Calculated properties

r2SCAN meta-GGA gives TaVIr2 (P4/mmm) a mean Ta Bader volume of 12.4 Å³, a mean V Bader volume of 9.5 Å³ and a mean Ir Bader volume of 18.9 Å³.
r²SCAN+rVV10 gives Ag2HgGeTe2Se2 (C2) an electron effective mass m_e* at 23° from the (001) normal of 0.088 m0, a b-axis electron effective mass of 0.12 m0 and an electron effective mass m_e* at 23° from a of 0.14 m0.
r2SCAN meta-GGA gives V2Ru intermetallic (I4/mmm, #139) a principal EFG component V_zz at the V site of 0.73 ×10²¹ V/m², an electric field gradient asymmetry η at the vanadium nucleus of 0.00, an absolute value of eQV_zz/h at the vanadium nucleus of 0.912 MHz, a highest ν_NQR(V) of 0.195 MHz, a principal EFG component V_zz at the Ru site of -1.92 ×10²¹ V/m² and an electric field gradient asymmetry η at the ruthenium nucleus of 0.00.
r2SCAN meta-GGA gives VPd9Bi2 intermetallic (P4/mmm, #123) an E_form of -0.23 eV atom⁻¹.